When a Te-on-Sb substitution (TeSb) in chalcopyrite ZnGeSb$_{2}$ (substitution level 1/16) is calculated with HSE06 hybrid DFT, the theoretical largest energy gap near the Fermi level is 0.344 eV and the theoretical energy separation between the highest filled and lowest empty states is 0.000 eV.
We ran DFT (PBEsol) on a (001)-oriented film of TaNb$_{11}$ (roughly 15 angstroms thick) and found that its lattice parameter a is 4.634 angstrom, its b lattice parameter is 9.233 angstrom, its average distance from each atom to its closest neighbor is 2.774 angstrom and its distance between the outermost atomic planes is 12.82 angstrom.
We ran HISS on a two-dimensional (2D) nanosheet of CuC$_{3}$NH$_{4}$I and found that its E$_{vac}$ − E$_{VBM}$ is 5.50 eV.
When the (110) surface of BeGeSb2 [I-42d] (10.3 Å film) is calculated with r2SCAN meta-GGA, the average distance from each atom to its closest neighbor is 2.480 angstrom, the film thickness (nucleus to nucleus) is 8.832 angstrom and the minimum interatomic distance is 2.397 angstrom.